First-principles data

* Ga3AlSb4 [Pmm2], uniaxial strain ε = +1.5% along [010]: PET-MAD-S 1.6+D3(BJ) (machine-learned potential) strain-induced change in total energy 1.456 meV per atom, uniaxial stress (tension positive) 1.100 GPa